Within optB88-vdW, Sr2PtAl in R3m (remark: doubtful: it includes the strain energy of another functional's geometry) is found to have a formation energy of -0.71 eV/atom.

the (11-20) YCo2Zn surface in R3m (6.0 Å thick film) was studied in hybrid DFT (HSE06), where its density of states within about 0.2 eV of the Fermi level equals 0.351 states/eV per atom, its spin polarisation near the Fermi level equals 14.31 % and its largest spin moment on one atom equals 2.034 μB.

Cd3S2Te in Imm2 was studied in hybrid DFT (HSE06), where its computed band gap equals 1.39 eV.

BiSb3Te3S3 in Pm was studied in MS0 (remark: doubtful: it includes the strain energy of another functional's geometry), where its formation energy equals -0.12 eV/atom.

MgIn2Ga in I-4m2 was studied in DFT (r2SCAN), where its density of states within about 0.2 eV of the Fermi level equals 0.355 states/eV per atom and its mean Fermi velocity equals 13.12 10⁵ m/s.

LaNdAl2O2Se4 in Cm was studied in DFT-PBEsol, where its mean distance from La to its 3 nearest neighbours equals 2.426 Å and its mean distance from Nd to its 3 nearest neighbours equals 2.407 Å.

Within r2SCAN+rVV10, Nb2InC MAX phase in P63/mmc is found to have a density of states within about 0.4 eV of the Fermi level of 0.410 states/eV per atom.

Within DFT-PBEsol, Cu2FeGeSe4 in Fmm2 is found to have a density of states within about 0.4 eV of the Fermi level of 0.391 states/eV per atom and a largest spin moment on one atom of 2.969 μB.

Within hybrid DFT (HSE06), the (1 0 0) La4InTe3 surface in I4/mmm (9.6 Å thick film) is found to have a computed band gap of 0.00 eV.

Within TM, SrMgAgAuZn in C2 is found to have a density of states within about 0.4 eV of the Fermi level of 0.476 states/eV per atom.

Cu2ZrS3 in C2/m was studied in DFT-PBEsol, where its volume equals 18.1 Å³/atom.

Fe6Co6NiPd in Amm2 was studied in DFT (r2SCAN), where its net magnetic moment equals 2.07 μB/atom.

ordered Zn0.5Cd0.5SnO3 in R32 was studied in DD-r2SCANH, where its onset of strong absorption (10 per μm) equals 4.559 eV, its reflectance at 589 nm equals 10.29 %, its refractive index at 589 nm equals 1.945, its extinction coefficient at 589 nm equals 0.000, its refractive index at 193 nm equals 2.111 and its extinction coefficient at 193 nm equals 0.351.

Within DFT (LDA), the (010) surface of K2Se5 in C2/m (12.4 Å film) (remark: doubtful: it includes the strain energy of another functional's geometry) is found to have a surface energy of 0.32 J/m2.

Within r2SCAN+rVV10+SOC, La substituting for Ca in CaCu2O3 in Pmmn (1 in 8) is found to have a density of states within about 0.4 eV of the Fermi level of 0.308 states/eV per atom.

The point defect Cd_Nb in Cr3Si-type Nb3Si (sublattice concentration 1/24) was studied in hybrid DFT (HSE06), where its density of states within about 0.4 eV of the Fermi level equals 0.645 states/eV per atom.

A neutral Pd vacancy in MgZrPd2 in P4/mmm (32-atom cell) was studied in hybrid DFT (HSE06), where its density of states within about 0.4 eV of the Fermi level equals 0.537 states/eV per atom.

the (10-10) PtPd3Te8 surface in P-3m1 (10.5 Å thick film) was studied in DFT-PBEsol, where its density of states within about 0.2 eV of the Fermi level equals 0.336 states/eV per atom.

I substituting for S (site 2 of 3) in monoclinic Ga2S3 in Cc (1 in 18) was studied in hybrid DFT (HSE06), where its computed widest gap near the Fermi level equals 2.171 eV and its computed gap between filled and empty levels equals 0.000 eV. When undoped Ga2S3 (Cc) is measured, the band gap is 3.4 eV.

The neutral point defect V_Au in TiAu2Ga in P4/mmm (32-site supercell, all Δμ = 0 relative to the elemental phases) was studied in DFT-PBEsol, where its formation energy equals 1.15 eV.

A (110) thin film of TaNiAl2 (approximately 8 Å thick, indexed in the ordered unit cell, with Ga on the outermost Al sites) was studied in hybrid DFT (HSE06), where its work function equals 4.40 eV.

A neutral Zr-on-Zn antisite in ZrMoZn4 in F-43m (24-atom cell, from the pure elements) was studied in r2SCAN+SOC, where its formation energy equals 1.43 eV.

Within DFT-PBEsol, the point defect Al_Ni (next to 8 Cu and 4 Ni) in RhNi5Cu6 in P2/m (sublattice concentration 1/10) is found to have a density of states within about 0.4 eV of the Fermi level of 1.274 states/eV per atom, a net spin moment of the cell of 0.000 μB and a largest spin moment on one atom of 0.000 μB.

The point defect Ru_Co (next to 8 Co and 4 Cu) in Co5NiCu2 in Pmm2 (sublattice concentration 1/20) was studied in hybrid DFT (HSE06) (remark: doubtful), where its net spin moment of the cell equals 41.84 μB.